According to HSE06-D3(BJ)//r2SCAN+rVV10, bis(ethylcyclopentadienyl)ruthenium adsorbed on 4H-SiC(0001) surface with each outermost Si atom capped by a single H (0.98 nm² cell) (remark: not checked against measurements; crowded by its periodic images; on the hexagonally stacked one of this polytype's two terraces) has a molecular adsorption energy (negative if bound) of -0.83 eV.